We ran PBE+D3(BJ) on an isolated sheet of ordered GaTe0.5Se0.5 in R3m, no. 160 (3-layer stack) and found that its cleavage energy is 0.34 J/m2.

When the (111) face of Cl6Tl2W in Fm-3m, no. 225 (11.6 Å thick film) is calculated with r2SCAN+SOC (remark: doubtful: it includes the strain energy of another functional's geometry), the surface energy σ is 0.08 J/m2.

When Ag on the Cd site in rock-salt cadmium sulphide in Fm-3m, no. 225 (1 out of 16) is calculated with GGA-PBEsol (remark: doubtful), the total spin magnetic moment of the cell is 0.381 μB and the largest local spin magnetic moment μ_spin is 0.049 μB.

We ran GGA-PBE on Ti2CO6 in C222 (remark: doubtful) and found that its conduction-band effective mass is 1.58 m_e.